{"formula": "gaseous TiBr3", "case": "name: titanium tribromide", "xc": "ωB97M-V//ωB97X-D3(BJ)", "Ti 3d weight in the excess-electron MO of the relaxed anion [%]": 84, "Br 4p weight in the excess-electron MO of the relaxed anion [%]": 10, "contribution from outside the free atoms' occupied shells to the extra electron's orbital in the optimised anion [%]": 6, "rms radius of the added electron's orbital at the anion equilibrium geometry [angstrom]": 1.2}
{"formula": "gaseous TiF4(NMe3)", "case": "name: tetrafluoro(trimethylamine)titanium", "xc": "ωB97M-V//ωB97X-D3(BJ)", "Ti 3d weight in the excess-electron MO of the relaxed anion [%]": 76, "F 2p weight in the excess-electron MO of the relaxed anion [%]": 14, "contribution from outside the free atoms' occupied shells to the extra electron's orbital in the optimised anion [%]": 10, "rms radius of the added electron's orbital at the anion equilibrium geometry [angstrom]": 1.1}
{"formula": "gaseous Ti(NH2)3", "case": "name: triamidotitanium", "xc": "ωB97M-V//ωB97X-D3(BJ)", "remark": "a ground state's spin is unsure; spin-contaminated; more diffuse functions might bind the anion more; the ion is at best metastable", "Ti 3d weight in the excess-electron MO of the relaxed anion [%]": 69, "Ti 4s weight in the excess-electron MO of the relaxed anion [%]": 24, "rms radius of the added electron's orbital at the anion equilibrium geometry [angstrom]": 1.8}
{"formula": "gaseous TiF4(CO)", "case": "name: carbonyltetrafluorotitanium", "xc": "ωB97M-V//ωB97X-D3(BJ)", "Ti 3d weight in the excess-electron MO of the relaxed anion [%]": 74, "F 2p weight in the excess-electron MO of the relaxed anion [%]": 14, "contribution from outside the free atoms' occupied shells to the extra electron's orbital in the optimised anion [%]": 10, "rms radius of the added electron's orbital at the anion equilibrium geometry [angstrom]": 1.1}
{"formula": "gaseous Ti(NH2)4", "case": "name: tetraamidotitanium", "xc": "ωB97M-V//ωB97X-D3(BJ)", "Ti 3d weight in the excess-electron MO of the relaxed anion [%]": 86, "H 1s weight in the excess-electron MO of the relaxed anion [%]": 8, "contribution from outside the free atoms' occupied shells to the extra electron's orbital in the optimised anion [%]": 6, "rms radius of the added electron's orbital at the anion equilibrium geometry [angstrom]": 1.1}
{"formula": "gaseous Ti(OH)3", "case": "name: trihydroxotitanium", "xc": "ωB97M-V//ωB97X-D3(BJ)", "Ti 3d weight in the excess-electron MO of the relaxed anion [%]": 61, "Ti 4s weight in the excess-electron MO of the relaxed anion [%]": 30, "contribution from outside the free atoms' occupied shells to the extra electron's orbital in the optimised anion [%]": 5, "rms radius of the added electron's orbital at the anion equilibrium geometry [angstrom]": 1.8}
{"formula": "gaseous TiF3(NMe2)", "case": "name: (dimethylamido)trifluorotitanium", "xc": "ωB97M-V//ωB97X-D3(BJ)", "Ti 3d weight in the excess-electron MO of the relaxed anion [%]": 80, "F 2p weight in the excess-electron MO of the relaxed anion [%]": 10, "contribution from outside the free atoms' occupied shells to the extra electron's orbital in the optimised anion [%]": 9, "rms radius of the added electron's orbital at the anion equilibrium geometry [angstrom]": 1.1}
{"formula": "gaseous TiCl3(NSi2H6)", "case": "name: trichloro(disilylamido)titanium", "xc": "ωB97M-V//ωB97X-D3(BJ)", "Ti 3d weight in the excess-electron MO of the relaxed anion [%]": 78, "Cl 3p weight in the excess-electron MO of the relaxed anion [%]": 13, "contribution from outside the free atoms' occupied shells to the extra electron's orbital in the optimised anion [%]": 7, "rms radius of the added electron's orbital at the anion equilibrium geometry [angstrom]": 1.3}
{"formula": "gaseous TiCl3I", "case": "name: trichloroiodotitanium", "xc": "ωB97M-V//ωB97X-D3(BJ)", "Ti 3d weight in the excess-electron MO of the relaxed anion [%]": 72, "Cl 3p weight in the excess-electron MO of the relaxed anion [%]": 13, "I 5p weight in the excess-electron MO of the relaxed anion [%]": 6, "contribution from outside the free atoms' occupied shells to the extra electron's orbital in the optimised anion [%]": 8, "rms radius of the added electron's orbital at the anion equilibrium geometry [angstrom]": 1.4}
{"formula": "gaseous TiCl4(NMe3)", "case": "name: tetrachloro(trimethylamine)titanium", "xc": "ωB97M-V//ωB97X-D3(BJ)", "Ti 3d weight in the excess-electron MO of the relaxed anion [%]": 77, "Cl 3p weight in the excess-electron MO of the relaxed anion [%]": 16, "contribution from outside the free atoms' occupied shells to the extra electron's orbital in the optimised anion [%]": 7, "rms radius of the added electron's orbital at the anion equilibrium geometry [angstrom]": 1.3}
{"formula": "gaseous TiCl(OH)3", "case": "name: chlorotrihydroxotitanium", "xc": "ωB97M-V//ωB97X-D3(BJ)", "Ti 3d weight in the excess-electron MO of the relaxed anion [%]": 78, "Cl 3p weight in the excess-electron MO of the relaxed anion [%]": 5, "contribution from outside the free atoms' occupied shells to the extra electron's orbital in the optimised anion [%]": 9, "rms radius of the added electron's orbital at the anion equilibrium geometry [angstrom]": 1.2}